PBEsol predicts that a neutral N vacancy (site 3 of 4) in Ge3N4 (P31c) (28-atom cell) (remark: doubtful) has a net spin moment of the cell of 0.333 μB and a largest spin moment on one atom of 0.030 μB. HSE06 gives a Cl_Se center in 2H beta-GaSe (+2.4% biaxial strain in the (0001) plane, 1/16 doping) (remark: doubtful) a net spin moment of the cell of 0.000 μB and a largest spin moment on one atom of 0.000 μB. PBEsol gives a P_i⁰ center in ordered In0.4Ga0.2Al0.4P (I-4m2, No. 119) (30 atoms/cell) (remark: doubtful: the moment doesn't fit the electron count, so bands are partly filled on this k-mesh) a net spin moment of the cell of 0.502 μB and a largest spin moment on one atom of 0.071 μB. RPBE predicts that a Va_W⁰ center in WO3 (P4/nmm, No. 129) (32 atoms/cell) (remark: doubtful) has a net spin moment of the cell of 0.462 μB and a largest spin moment on one atom of 0.074 μB. PBE+D3 predicts that a Va_Al⁰ center (3-fold site) in Al3La3N2O6 (Cm, No. 8) (28 atoms/cell) has a net spin moment of the cell of 1 μB and a largest spin moment on one atom of 0.350 μB. r2SCAN+D3(BJ) gives a Sb_S center (site 3 of 7) in ordered W0.75Mo0.25S1.75Se0.25 (P3m1, No. 156) (doped with 4.76% antimony) (remark: doubtful) a net spin moment of the cell of 0.154 μB and a largest spin moment on one atom of 0.038 μB. PBE predicts that a Va_Cd⁰ center in pseudocubic In2CdSe4 (28 atoms/cell) has a net spin moment of the cell of 2 μB and a largest spin moment on one atom of 0.207 μB. PBEsol predicts that a Mg_Sc center (4-fold site) in ordered ScGa0.5Al0.5O3 (Cm, No. 8) (doped with 12.5% magnesium) has a net spin moment of the cell of 1 μB and a largest spin moment on one atom of 0.227 μB. LDA predicts that a Te_I center in KI (Immm, No. 71) (-2.25% biaxial strain in the (110) plane, 1/16 doping) has a net spin moment of the cell of 1 μB and a largest spin moment on one atom of 0.399 μB. PBEsol predicts that As substituting for C (next to 1 Si and 3 Ti) in TiSiC2 (P63mc) (1 in 16) (remark: doubtful: the moment doesn't fit the electron count, so bands are partly filled on this k-mesh) has a net spin moment of the cell of 0.875 μB and a largest spin moment on one atom of 0.088 μB. PBE+D3(BJ) gives a Va_In⁰ center in ordered In0.5Al0.5N (R-3m, No. 166) (28-atom supercell, -0.5% in-plane biaxial strain, (0001)-oriented in the ordered crystal's frame) (remark: doubtful: the moment doesn't fit the electron count, so bands are partly filled on this k-mesh) a net spin moment of the cell of 0.665 μB and a largest spin moment on one atom of 0.044 μB. PBE gives a neutral N vacancy (site 1 of 8) in SiGe5N8 (Pm) (28-atom cell) (remark: doubtful: the moment doesn't fit the electron count, so bands are partly filled on this k-mesh) a net spin moment of the cell of 0.890 μB and a largest spin moment on one atom of 0.160 μB. LDA predicts that a C_N center (next to 2 In and 4 Sc) in ordered Sc0.75In0.25N (Cmmm, No. 65) (1 of 16 replaced) (remark: doubtful: the moment doesn't fit the electron count, so bands are partly filled on this k-mesh) has a net spin moment of the cell of 0.672 μB and a largest spin moment on one atom of 0.182 μB. r²SCAN predicts that a Va_Mg⁰ center in cubic perovskite MgRbF3 (40 atoms/cell) has a net spin moment of the cell of 2 μB and a largest spin moment on one atom of 0.212 μB. PBE+D3(BJ) predicts that a neutral S vacancy (site 2 of 5) in Hf4TiS10 (P-1) (30-atom cell) (remark: doubtful) has a net spin moment of the cell of 0.453 μB and a largest spin moment on one atom of 0.155 μB. PBEsol predicts that a Va_Na⁰ center in hexagonal BiNa3 (P6_3/mmc, No. 194) (24 atoms/cell) (remark: doubtful) has a net spin moment of the cell of 0.210 μB and a largest spin moment on one atom of 0.023 μB. PBE predicts that a Pb_i⁰ center in phoenicochroite (Pb2CrO5) (32 atoms/cell) has a net spin moment of the cell of 2 μB and a largest spin moment on one atom of 0.388 μB. PBEsol+D3 gives C substituting for N (site 4 of 6) in Ga2AlN3 (Cm) (5.56% C) (remark: doubtful: the moment doesn't fit the electron count, so bands are partly filled on this k-mesh) a net spin moment of the cell of 0.823 μB and a largest spin moment on one atom of 0.113 μB. PBE0 predicts that a neutral K vacancy in KMgAs (Pmmn) (under -3% of biaxial strain in the (100) plane (on the ordered crystal's own axes), 24-atom cell) (remark: doubtful) has a net spin moment of the cell of 0.497 μB and a largest spin moment on one atom of 0.062 μB. PBEsol predicts that Au substituting for Cd in cubic perovskite CsCdBr3 (Pm-3m) (25% Au) (remark: doubtful: the moment doesn't fit the electron count, so bands are partly filled on this k-mesh) has a net spin moment of the cell of 0.777 μB and a largest spin moment on one atom of 0.242 μB. WC gives a Bi_S center in ordered GaTe0.75S0.25 (P3m1, No. 156) (1 of 4 replaced) (remark: doubtful: the moment doesn't fit the electron count, so bands are partly filled on this k-mesh) a net spin moment of the cell of 0.500 μB and a largest spin moment on one atom of 0.036 μB. r²SCAN predicts that N substituting for O in HfO2 (P42/nmc) (under +1% of biaxial strain in the (001) plane, 25% N) has a net spin moment of the cell of 1 μB and a largest spin moment on one atom of 0.665 μB. PBE gives a Cu_Zn center (site 1 of 5) in Zn5CdO6 (P3m1, No. 156) (1 of 15 replaced) a net spin moment of the cell of 1.04 μB and a largest spin moment on one atom of 0.567 μB. HSE06 predicts that a Nb_V⁰ center in NbVO4 (I4_1md, No. 109) (36 atoms/cell) has a net spin moment of the cell of 12 μB and a largest spin moment on one atom of 1.755 μB. mBJ gives a Cu_Zn center in alpha-PbO2-type ZnF2 (doped with 25% copper) a net spin moment of the cell of 1 μB and a largest spin moment on one atom of 0.888 μB. PBEsol predicts that a Va_Al⁰ center (site 3 of 3) in ordered Al0.75In0.25Sb0.5As0.5 (Pmm2, No. 25) (32 atoms/cell) (remark: doubtful) has a net spin moment of the cell of 0.399 μB and a largest spin moment on one atom of 0.034 μB. PBE+D3(BJ) gives Br substituting for Te (site 1 of 4) in BiSbSeTe2 (Cm) (1 in 12) (remark: doubtful) a net spin moment of the cell of 0.264 μB and a largest spin moment on one atom of 0.021 μB. PBE predicts that a C_N center (site 1 of 2) in beta-Si3N4 (1 of 24 replaced) has a net spin moment of the cell of 0.999 μB and a largest spin moment on one atom of 0.356 μB. r²SCAN predicts that a C_N center (next to 3 In and 3 Sc) in In2ScYN4 (R-3m, No. 166) (1 of 16 replaced) has a net spin moment of the cell of 1 μB and a largest spin moment on one atom of 0.270 μB. r2SCAN+rVV10 gives a Va_Hf⁰ center in ordered Hf0.5Zr0.5Se2 (P-3m1, No. 164) (24 atoms/cell) (remark: doubtful: the moment doesn't fit the electron count, so bands are partly filled on this k-mesh) a net spin moment of the cell of 2.525 μB and a largest spin moment on one atom of 0.272 μB. PBE+D3(BJ) predicts that a Sn_In center (next to 4 As) in Ga4In2P3As3 (P3m1, No. 156) (1 of 6 replaced) (remark: doubtful) has a net spin moment of the cell of 0.247 μB and a largest spin moment on one atom of 0.027 μB. PBEsol+U predicts that a Va_Sr⁰ center in TiSr2O4 (Fmmm, No. 69) (35-atom supercell, -2% in-plane biaxial strain, (110)-oriented in the ordered crystal's frame) has a net spin moment of the cell of 2 μB and a largest spin moment on one atom of 0.223 μB.